## Cu(dmap)2* → Cu(CH3N(CH3)CH2C(CH3)O)(dmap)* + H*, θ-CuAl2(001) (Al-terminated), 5.5 C2H5 nm⁻² precoverage, 1.83 nm² cell, dmap: 1-dimethylamino-2-propoxide
harmonic transition-state theory on r2SCAN+rVV10//rev-vdW-DF2 results
remark: the same calculation in rev-vdW-DF2 missed its lab check on clean surfaces' barriers; the surface itself rearranges; the layer rearranges into a higher form than its reference, and a lower one may exist; an adsorbed state may be short-lived; it may split as it lands; may be too fast, as any rise to the separated fragments isn't counted
log10 k_fwd (s⁻¹) at 200 °C: -7.0
log10 k_fwd (s⁻¹) at 300 °C: -3.4
log10 k_fwd (s⁻¹) at 400 °C: -0.8

## the reaction Ru(Me-amd)2(CO)2* → Ru(Me-amd)2(CO)* + CO* on Ru/Si-terminated CsCl-type RuSi(110), Me-amd: N,N'-dimethylacetamidinate
harmonic transition-state theory on optB88-vdW//rev-vdW-DF2 results
remark: the same calculation in rev-vdW-DF2 missed its lab check on barriers; the barrier may be too low, as DFT didn't follow the whole path
log10 k_fwd (s⁻¹) at 200 °C: 12.3
log10 k_fwd (s⁻¹) at 300 °C: 12.3
log10 k_fwd (s⁻¹) at 400 °C: 12.4
lg(k_rev/s⁻¹) at 300 °C, site-normalised, unit coverages: -6.5
log10 of the reactive sticking probability at 300 °C: 0.0

## CHCCHC* → CCHC* + CH* on Ir(111) precovered with 5.8 O atoms/nm², 1.03 nm² cell
harmonic transition-state theory on r2SCAN+rVV10//rev-vdW-DF2 results
remark: the same calculation in rev-vdW-DF2 missed its lab check on clean surfaces' barriers; the barrier may be too high, as the path starts above the reactants' lowest state; the layer rearranges into a higher form than its reference, and a lower one may exist
log10 k_fwd (s⁻¹) at 200 °C: -4.8
log10 k_fwd (s⁻¹) at 300 °C: -1.7
log10 k_fwd (s⁻¹) at 400 °C: 0.5
lg(k_rev/s⁻¹) at 300 °C, site-normalised, unit coverages: -1.9

## surface reaction RhCl(CO)2* → Rh(CO)2* + Cl* over MnP-structured RhSi(011), Si-terminated, axes b < a < c, with a preadsorbed H density of 12.6 per nm², 1.58 nm² cell
harmonic transition-state theory on r2SCAN+rVV10//rev-vdW-DF2 results
remark: the same calculation in rev-vdW-DF2 missed its lab check on clean surfaces' barriers; the layer rearranges into a higher form than its reference, and a lower one may exist; it may split as it lands; may be too fast, as any rise to the separated fragments isn't counted
log10 k_fwd (s⁻¹) at 200 °C: 6.9
log10 k_fwd (s⁻¹) at 300 °C: 7.9
log10 k_fwd (s⁻¹) at 400 °C: 8.5